Crystal	Case	Method	Remark	¹⁷O quadrupole coupling constant (C_Q) [MHz]	Electric field gradient asymmetry parameter
low-density a-InGaZnO4 model with ρ = 5.24 g·cm⁻³	O atom (bonded to 2 In, 1 Ga and 1 Zn at 1.93 to 2.26 Å), undefected host, quenched structure no. 5	r²SCAN	such values missed their lab check; a learned potential made the glass	2.41	0.63